First-principles data

When a Ga atom (bonded to 4 O; 3.14 Å from the defect) at interstitial H (charge -1; as H on metal; nearest metals Ga at 1.6 Å, Ga at 1.8 Å, Ga at 2.9 Å, Ga at 3.1 Å and In at 3.2 Å) in amorphous indium-gallium oxide (1:2 In:Ga) is calculated with r2SCAN (remark: such values missed their lab check; a learned potential made the glass; usually not the lowest form at this charge; includes a lasting rearrangement of the glass), the C_Q (e²qQ/h) of ⁷¹Ga is 11.2 MHz and the quadrupolar asymmetry parameter ηQ is 0.83.
When a Ga atom (bonded to 5 O at 1.89 to 1.98 Å) in amorphous indium-gallium oxide (1:1 In:Ga) (sample 7, generated by quenching, no defect introduced) is calculated with HSE06 on r2SCAN geometries (remark: such values missed their lab check; a learned potential made the glass), the C_Q (e²qQ/h) of ⁷¹Ga is 24.5 MHz.
When a Ga atom (bonded to 5 O at 1.88 to 2.00 Å) (the higher in coupling of 2 such) in amorphous indium-gallium oxide (1:5 In:Ga) (sample 4, generated by quenching, no defect introduced) is calculated with HSE06 on r2SCAN geometries (remark: such values missed their lab check; a learned potential made the glass), the C_Q (e²qQ/h) of ⁷¹Ga is 8.7 MHz.
We ran HSE06 on r2SCAN geometries on a Ga atom (bonded to 4 O; 3.17 Å from the defect) at interstitial H (charge +1; as a hydroxyl; nearest metals Zn at 2.2 Å, Zn at 2.5 Å, Ga at 2.7 Å, Zn at 2.7 Å and Ga at 2.8 Å) in amorphous gallium-zinc oxide (1:1 Ga:Zn) (remark: such values missed their lab check; a learned potential made the glass; includes a lasting rearrangement of the glass) and found that its C_Q (e²qQ/h) of ⁷¹Ga is -27.8 MHz.